Simulation summary

We ran DFT (r2SCAN) on Pa$_{4}$Li$_{3}$RbO$_{12}$ (space group Im-3) and found that its calculated band gap is 3.53 eV. We ran hybrid DFT (HSE06) on Ca$_{2}$SiO$_{4}$ (space group C2/c) and found that its calculated band gap is 6.34 eV. When Al$_{3}$Na$_{4}$Si$_{9}$O$_{24}$Cl (space group P1) is calculated with DFT (r2SCAN), the calculated band gap is 5.22 eV. When MnGe$_{2}$F$_{6}$ (space group P2$_{1}$/c) is calculated with hybrid DFT (HSE06), the calculated band gap is 5.20 eV. We ran hybrid DFT (HSE06) on CsPm(SO4)2 (space group P-3) (remark: 4f levels left out) and found that its calculated band gap is 7.29 eV. When Ca5Pd4 (space group Pnma) is calculated with DFT (r2SCAN), the calculated band gap is 0.00 eV. When VAg$_{3}$Te$_{4}$ (space group Pmn2$_{1}$) is calculated with hybrid DFT (HSE06), the calculated band gap is 0.61 eV. When Y2RhSe (space group Cmcm) is calculated with DFT (r2SCAN), the calculated band gap is 0.00 eV. We ran GW (G0W0 from r2SCAN) on zinc blende GeSi and found that its calculated band gap is 1.25 eV. When Si0.5Ge0.5 (alloy, amorphous) is measured, the optical gap is 1.45 eV (film, hydrogenated a-Si,Ge:H, about 50 at.% Ge, glow discharge, Tauc plot). When C$_{3}$H$_{8}$NO$_{6}$PZn (space group P2$_{1}$/c) is calculated with r2SCAN+rVV10, the calculated band gap is 5.44 eV. We ran r2SCAN+rVV10 on CsAg2I3 (space group Pnma) and found that its calculated band gap is 2.75 eV. We ran hybrid DFT (HSE06) on MnLi$_{2}$Cl$_{4}$ (space group Imma) and found that its calculated band gap is 5.12 eV. We ran DFT (r2SCAN) on Fe2Sb3Se (space group Pm) and found that its calculated band gap is 0.00 eV. We ran hybrid DFT (HSE06) on Sn$_{2}$Tl$_{2}$Si$_{2}$O$_{7}$ (space group P-3m1) and found that its calculated band gap is 3.03 eV. When Sc7PBr12 (space group R-3) is calculated with hybrid DFT (HSE06), the calculated band gap is 0.30 eV. When BiRh$_{6}$La$_{12}$ (space group Im-3) is calculated with DFT (r2SCAN), the calculated band gap is 0.00 eV.